Simulation summary

Calculations on neutral Nb(Hf) (site 1 of 2) in TiHf2NbO8 (Cmm2, No. 35) (24 atoms/cell) with OFR2 yield a density of states within about 0.4 eV of the Fermi level of 0.313 states/eV per atom, a spin polarisation near the Fermi level of 33.04 %, a net spin moment of the cell of 0.997 μB and a largest spin moment on one atom of 0.409 μB.
With rVV10, we obtain for Au(Co) (site 5 of 5) in Ru2Co5Cu5 (P3m1, No. 156) (20% Au-doped) a density of states within about 0.4 eV of the Fermi level of 0.891 states/eV per atom, a spin polarisation near the Fermi level of -21.10 %, a net spin moment of the cell of 5.41 μB and a largest spin moment on one atom of 1.632 μB.
Calculations on neutral V(Fe) (site 2 of 3) in Ti4Fe3Pd (P4/mmm, No. 123) (32 atoms/cell) with PBEsol yield a density of states within about 0.4 eV of the Fermi level of 0.894 states/eV per atom, a spin polarisation near the Fermi level of 8.21 %, a net spin moment of the cell of 0.945 μB and a largest spin moment on one atom of 0.458 μB.
Calculations on neutral H(i) in BaCu2P2 (P4/nmm, No. 129) (30 atoms/cell) with PBEsol yield a density of states within about 0.4 eV of the Fermi level of 0.297 states/eV per atom.
Calculations on Ti2Ru3Ga (P-3m1, No. 164) with r2SCAN yield a density of states within about 0.4 eV of the Fermi level of 0.544 states/eV per atom.
With r2SCAN, we obtain for neutral Al(Cu) in Hf3RhCu2Al3 (P31m, No. 157) (54 atoms/cell) a density of states within about 0.4 eV of the Fermi level of 0.521 states/eV per atom.
With PBEsol, we obtain for Ta(Cu) in triclinic CuWO4 (1 out of 4) (remark: not the ground state) a density of states within about 0.4 eV of the Fermi level of 0.201 states/eV per atom, a net spin moment of the cell of 0.000 μB and a largest spin moment on one atom of 0.000 μB.
With SOGGA11, we obtain for U4B3C5 (Pmm2, No. 25) a density of states within about 0.4 eV of the Fermi level of 1.045 states/eV per atom.
Calculations on Zr(Hf) (site 1 of 2) in Hf2TiN3 (P21/m, No. 11) (25% Zr-doped) with r2SCAN yield a density of states within about 0.4 eV of the Fermi level of 0.354 states/eV per atom.
With r2SCAN, we obtain for neutral V(Cu) in Ba2MgCu2 (P4/mbm, No. 127) (40 atoms/cell) (remark: doubtful: the cells may differ in a second way, such as a distortion that only some of them made, so their differences needn't come from the stated change) a density of states within about 0.4 eV of the Fermi level of 0.723 states/eV per atom.
With HSEsol, we obtain for neutral V(Mn) (site 1 of 4) in NbMn8Ru3 (P3m1, No. 156) (36 atoms/cell) a density of states within about 0.4 eV of the Fermi level of 0.694 states/eV per atom.
Calculations on Se substituting for C in rock-salt TiC (Fm-3m) (1 in 27) with WC yield a density of states within about 0.4 eV of the Fermi level of 0.197 states/eV per atom.
With AM05, we obtain for Sn substituting for Sc in rock-salt ScS (Fm-3m) (1 in 16) a density of states within about 0.4 eV of the Fermi level of 0.516 states/eV per atom.
With LDA, we obtain for neutral Sc(Y) (site 2 of 4) in Y4ScSe7 (Cm, No. 8) (36 atoms/cell) a density of states within about 0.4 eV of the Fermi level of 0.255 states/eV per atom.
With HSE06, we obtain for Ir(Ni) in Cu3Au-type Ni3Sn (1 out of 24) a density of states within about 0.4 eV of the Fermi level of 0.527 states/eV per atom.
Calculations on neutral V(Al) (site 2 of 3) in RuCu4Al10 (I4/mmm, No. 139) (30 atoms/cell) with PBEsol yield a density of states within about 0.4 eV of the Fermi level of 0.392 states/eV per atom.